DFT-PBE gives a neutral Cd monovacancy in rocksalt cadmium oxide (simulation box of 32 atoms) an average outward movement of the atoms coordinating the defect site of 0.181 Å and a greatest distance moved by any host atom of 0.181 Å.
DFT-PBEsol gives a neutral Nb-on-Mo antisite defect in NbMo (Cmmm, orthorhombic) (32-atom simulation cell, -1.5% equibiaxial strain parallel to (100)) an average outward movement of the atoms coordinating the defect site of 0.022 Å and a greatest distance moved by any host atom of 0.026 Å.